When Ag₄Cu (R-3m) is calculated with r²SCAN, the lattice constant a is 2.857 Å, the lattice constant c is 34.40 Å, the density is 10.14 g/cm³, the mean distance to the nearest neighbour is 2.756 Å and the shortest distance between two atoms is 2.688 Å.
We ran r²SCAN on Pt substituting for Ni (6-fold site) in AuNi₂Se₃ (P-3m1) (1 of 12 replaced) and found that its lattice constant a is 7.077 Å, its lattice constant c is 5.026 Å, its mean distance from the doped site to its 6 nearest neighbours is 2.529 Å and its change in volume per atom is 1.370 %.
We ran r²SCAN on Ni substituting for Pt in PtRu₆ (P-3m1) (12.5% Ni-doped) and found that its lattice constant a is 2.708 Å, its lattice constant c is 30.17 Å, its mean distance from the doped site to its 12 nearest neighbours is 2.708 Å and its change in volume per atom is -0.576 %.
When Fe substituting for Zn in Cu₂GaTe₄Zn (I-42m) (1 of 4 replaced) is calculated with r²SCAN, the lattice constant a is 5.965 Å, the lattice constant c is 12.12 Å, the mean distance from the doped site to its 4 nearest neighbours is 2.602 Å and the change in volume per atom is -0.058 %.
We ran r²SCAN on Mn substituting for Ti in C₄Nb₅Ta₂Ti (P3m1) (1 of 4 replaced) and found that its lattice constant a is 3.114 Å, its lattice constant c is 19.80 Å, its mean distance from the doped site to its 3 nearest neighbours is 2.139 Å and its change in volume per atom is -0.376 %.
We ran r2SCAN+rVV10 on Po substituting for Te (site 1 of 2) in S₂SeTeW₂ (P3m1) (1 of 8 replaced) and found that its lattice constant a is 3.287 Å, its lattice constant c is 26.28 Å, its mean distance from the doped site to its 3 nearest neighbours is 2.788 Å and its change in volume per atom is 0.237 %.
We ran r²SCAN on Pd substituting for Cu (site 1 of 2) in Cu₂Yb (P6₃/mmc) (1 of 24 replaced) and found that its lattice constant a is 5.160 Å, its lattice constant c is 8.507 Å, its mean distance from the doped site to its 6 nearest neighbours is 2.643 Å and its change in volume per atom is 0.495 %.
When Au₃Ca₂Y (C2/m) is calculated with r²SCAN, the lattice constant a is 5.064 Å, the lattice constant b is 15.37 Å and the lattice constant c is 3.589 Å.